Calculated properties

With r2SCAN, we obtain for RbKAuAs (P21/m) (-2.25% biaxial strain in the (010) plane, other dimensions held) a nearest-neighbor distance averaged over all atoms of 2.933 Å, a distance from rubidium to the closest atom in its first coordination shell of 3.428 Å and a distance from rubidium to the furthest atom in its first coordination sphere of 4.198 Å. Calculations on CdZnSeTe (P3m1) (ε_biax = -4.5% in the (0001) plane, all other strains zero) with HSE06 yield a nearest-neighbor distance averaged over all atoms of 2.534 Å, a distance from selenium to the closest atom in its first coordination shell of 2.418 Å and a distance from selenium to the furthest atom in its first coordination sphere of 2.587 Å. Calculations on TaTiSi2 (Pmn21) (in the unit cell of ZrTiSi2) with r2SCAN yield a nearest-neighbor distance averaged over all atoms of 2.548 Å and a mean distance d_avg of the 7 nearest atoms from the Ta site of 2.720 Å. Calculations on Ti6C (Cmmm) (in the unit cell of Ti6O) with r2SCAN yield a nearest-neighbor distance averaged over all atoms of 2.175 Å and a mean distance d_avg of the 6 nearest atoms from the C site of 2.092 Å. Calculations on Heusler NbRu2Al (ε_biax = +1.5% in the (001) plane, all other strains zero) with r2SCAN yield a nearest-neighbor distance averaged over all atoms of 2.692 Å, a distance from ruthenium to the closest atom in its first coordination shell of 2.692 Å and a distance from ruthenium to the furthest atom in its first coordination sphere of 2.692 Å. With PBEsol, we obtain for Nb5W (C2/m) a nearest-neighbor distance averaged over all atoms of 2.789 Å, a lattice parameter a of 10.30 Å, a unit-cell parameter b of 3.237 Å, a unit-cell edge length c of 6.506 Å, a conventional unit cell angle β of 108.6 degrees and a mean distance d_avg of the 14 nearest atoms from the Nb site of 3.003 Å. Calculations on PbB2SnO6 (R-3) (+3% strain along the [0001] axis, no transverse cell relaxation) with r2SCAN yield a nearest-neighbor distance averaged over all atoms of 1.571 Å, a distance from boron to the closest atom in its first coordination shell of 1.379 Å and a distance from boron to the furthest atom in its first coordination sphere of 1.379 Å. Calculations on MgY2HfO6 (R-3) (in the unit cell of MgLa2HfO6) with HSE06 yield a nearest-neighbor distance averaged over all atoms of 2.137 Å and a mean distance d_avg of the 3 nearest atoms from the Y site of 2.246 Å. With HSE06, we obtain for Zr2N2Se (P63/mmc) (ε_biax = +1% in the (0001) plane, all other strains zero) a nearest-neighbor distance averaged over all atoms of 2.307 Å, a distance from zirconium to the closest atom in its first coordination shell of 2.152 Å and a distance from zirconium to the furthest atom in its first coordination sphere of 2.162 Å. With r2SCAN, we obtain for TiTaNbIr (F-43m) (-1.5% biaxial strain in the (001) plane, other dimensions held) a nearest-neighbor distance averaged over all atoms of 2.730 Å, a distance from niobium to the closest atom in its first coordination shell of 2.730 Å and a distance from niobium to the furthest atom in its first coordination sphere of 2.730 Å. Calculations on In2GaP2As (I-4m2) (ε_biax = +3% in the (001) plane, all other strains zero) with r2SCAN yield a nearest-neighbor distance averaged over all atoms of 2.544 Å, a distance from phosphorus to the closest atom in its first coordination shell of 2.472 Å and a distance from phosphorus to the furthest atom in its first coordination sphere of 2.597 Å. With r2SCAN, we obtain for Pd2InCu3 (P4/mmm) (in the unit cell of Pd2AgCu3) a nearest-neighbor distance averaged over all atoms of 2.582 Å and a mean distance d_avg of the 14 nearest atoms from the In site of 2.830 Å. With r2SCAN, we obtain for Ba2AuAs (R-3m) (in the unit cell of Ba2AuP) a nearest-neighbor distance averaged over all atoms of 3.276 Å and a mean distance d_avg of the 6 nearest atoms from the As site of 3.224 Å. With r2SCAN, we obtain for Al3P2Sb (P3m1) (-2.4% strain along the [11-20] axis, no transverse cell relaxation) a nearest-neighbor distance averaged over all atoms of 2.400 Å, a distance from antimony to the closest atom in its first coordination shell of 2.549 Å and a distance from antimony to the furthest atom in its first coordination sphere of 2.641 Å. With r2SCAN, we obtain for half-Heusler TiCoSb (F-43m) (-3% uniaxial strain along [110], other dimensions held) a nearest-neighbor distance averaged over all atoms of 2.485 Å, a distance from cobalt to the closest atom in its first coordination shell of 2.477 Å and a distance from cobalt to the furthest atom in its first coordination sphere of 2.541 Å. Calculations on ZnLaScCd (I-4m2) (in the unit cell of MgLaScCd) with r2SCAN yield a nearest-neighbor distance averaged over all atoms of 3.263 Å and a mean distance d_avg of the 8 nearest atoms from the Zn site of 3.263 Å.